Computed values

compound, space group, system, functional, remark, result
polar Pca2₁ phase of HfO₂ with 12.5 cat.% Ho and compensating vacancies on 3.12% of O sites, -, "no applied stress, one quasirandom Hf₂₈Ho₄O₆₂ supercell, single-domain homogeneous reversal by way of the T phase (P4_2/nmc)", r2SCAN+rVV10, not checked against measurements, "switching barrier 40.4 meV per formula unit; energy of the reversed state relative to the start, with the dopants left in place 36.0 meV per formula unit; spontaneous polarization (half the charge switched along c) 37.7 μC/cm²"
"isolated Pd adatom on free-standing 1H-phase monolayer MoS₂ with one S vacancy in the top surface, strained biaxially by +6% (tensile)", -, "as adsorbed, incident from above", r2SCAN+rVV10, this method missed its lab check, height above the sheet's mid-plane 1.68 Å
BaTiO₃, No. 99, "cleavage along the (101) plane, tetragonal perovskite structure, symmetric O/O termination, planes 0.05 Å apart", r²SCAN, "in r2SCAN the structure is unstable, or nearly so, even before it's strained", density of broken bonds 26.4 per nm²
amorphous phase of In-Ga-Zn-O with 1:4:1 cation stoichiometry, -, "In atom (bonded to 6 O; to 5 O without the defect; 3.17 Å from the defect) at an O vacancy holding one H (charge -1; as H on metal; the missing O was bonded to 1 In and 2 Ga; nearest metals In at 1.7 Å, Ga at 1.9 Å, Ga at 1.9 Å, Ga at 3.2 Å and Ga at 3.6 Å)", r²SCAN, "not checked against measurements; a learned potential made the glass; metals trap two of the electrons, and in HSE06 such forms are almost never as stable as charge +1; without the cell's charged background, about 0.2 eV higher per unit of positive charge; with the core hole its sign may differ", initial-state In 1s binding-energy shift (relative to its element's mean in the defect-free film) 0.41 eV; initial-state In 1s binding-energy shift (relative to the same atom without the defect) -0.12 eV
amorphous In-Zn-O with In:Zn = 2:1, -, "O atom (bonded to 2 In and 2 Zn at 1.97 to 2.23 Å), pristine structure from quench run 3", HSE06 on r2SCAN geometries, such values missed their lab check; a learned potential made the glass, quadrupole coupling C_Q of ¹⁷O -0.82 MHz
zincblende ZnS, -, "Cl interstitial, ground-state configuration along the migration path", PBEsol, not checked against measurements, "relaxation volume (charge -1, Fermi level at the valence band top) 25.9 Å³; relaxation volume (charge -1, Fermi level at the conduction band bottom) 17.1 Å³"
"β-phase Si₃N₄(10-10) with 4.5 nm⁻² NH₂ and 4.5 nm⁻² NH, with 0.8 nm⁻² NH₂ exchanged for Cl", -, 1.32 nm² slab cell, HSE06//r2SCAN+rVV10, -, shift of the vacuum level from the unmodified surface (against the potential deep in the slab) 0.33 eV
CH₃OH* → CH₃O* + H* on Rh(211) already carrying 9.4 × 10¹⁴ CO/cm², -, slab cell with a surface area of 1.07 nm², RPBE//rev-vdW-DF2, "the layer rearranges into a higher form than its reference, and a lower one may exist; any barrier to entering the layer is left out", energy of the transition state relative to the gas-phase reactant 1.49 eV
amorphous phase of In-Ga-Zn-O with 1:3:6 cation stoichiometry, -, "O atom (neighbours Zn at 2.04 Å (which has 5 O), Zn at 2.07 Å (4 O), In at 2.08 Å (5 O), Zn at 2.15 Å (4 O); 2.41 Å from the defect) at an O vacancy (charge +2; the missing O was bonded to 1 In and 3 Zn; nearest metals Zn at 2.2 Å, Zn at 2.2 Å, Zn at 2.3 Å, In at 2.4 Å and Zn at 3.0 Å), 1 eV broadening, energies calibrated against the measured ZnO peak", LAK with a full core hole on r2SCAN geometries, not checked against measurements; a learned potential made the glass; includes a lasting rearrangement of the glass, peak cross-section of the O K-edge absorption (1st of 4 peaks) 1.11 Mb; peak cross-section of the O K-edge absorption (2nd of 4 peaks) 0.71 Mb; peak cross-section of the O K-edge absorption (3rd of 4 peaks) 0.58 Mb; peak cross-section of the O K-edge absorption (4th of 4 peaks) 0.44 Mb
ZrSiO₄, No. 141, "P substituting for Si paired with La substituting for Zr, charge 0, atom: P with 4 O at 1.53 to 1.55 Å, part of the defect", r²SCAN, -, Bader charge of P (ground state) 3.76 e
SiO2 on the polar faces of GaN, -, Ga atom (bonded to 1 O at 1.89 Å and 3 N at 1.89 to 1.95 Å; bonded to the added O; 1.5 Å into the GaN from the interface at the N face (000-1) of GaN) at an N dangling bond (backed by three Ga) with O in place of the N (charge 0; 1.1 Å into the GaN from the interface at the N face (000-1) of GaN) in a stack, PBEsol ΔSCF on HSE06 geometries, atoms' shifts narrowly missed their lab check; one small model of the interface, core-level Ga 2p binding-energy shift (relative to the same atom without the defect) 0.19 eV; initial-state part of the Ga 2p shift (relative to the same atom without the defect) 0.09 eV; final-state (screening) part of the Ga 2p shift (relative to the same atom without the defect) 0.10 eV
Zn2SnO4 (P4122) with Sb on 6.25% of the Zn sites (1.5×10²¹ cm⁻³), -, "periodic array of neutral dopants, site beside 4 O, at the undoped r2SCAN lattice, site symmetry 2, no spin-orbit coupling", LAK on r2SCAN geometries, the same calculation in HSE06 missed its lab check, calculated change in the band gap on doping (between the host-like band edges) 0.618 eV
wurtzite GaN, P63mc, "Mn on Ga's site next to a vacancy of Ga, in its lowest form at each charge", r²SCAN, the spin is unsure; not checked against measurements, transition level above valence band (0/-1) 1.02 eV; pressure coefficient of the transition level's height above the valence band (0/-1) -1 meV/GPa; pressure coefficient of the transition level's depth below the conduction band (0/-1) 37 meV/GPa
w-AlN, -, "Sc substituting for Al paired with Ge substituting for Al, net charge +1 e", r²SCAN, -, Bader charge of N (mean over 2 atoms 3.4 Å from the defect's centre) -2.41 e; Bader charge of Al (one atom 3.4 Å from the defect's centre) 2.41 e; Bader charge of Al (mean over 2 atoms 3.5 Å from the defect's centre) 2.41 e; Bader charge of N (one atom 3.5 Å from the defect's centre) -2.26 e; Bader charge of Al (mean over 4 atoms 4.1 Å from the defect's centre) 2.41 e
Cu(100) + 23.7 F/nm² (adsorbed on the bare surface), -, "reaction 1/2 F2(g) → F(surface), 1.01 nm² slab cell", RPBE//r2SCAN+rVV10, "r2SCAN+rVV10 missed its lab check; a rebuilt layer, which a real surface needn't reach", mean reaction energy (from zero up to this coverage) -2.22 eV; mean reaction energy (from 15.8 per nm² up to this coverage) -2.06 eV
InGaZnO₄, No. 10, "O interstitial paired with W substituting for In, cation-ordered model, 6-fold O-coordinated In site, mean neighbour distance 2.19 Å, spin moment 0 μB at charge +1 and 1 μB at charge 0, higher-energy local minimum at charge +1", HISS + one-dimensional multiphonon theory with HSE06 coupling, "other routes probably dominate; such values missed their lab check badly, and real capture can be far faster", direct multiphonon capture cross-section at 300 K (electron capture at charge +1) 1.2e-13 cm²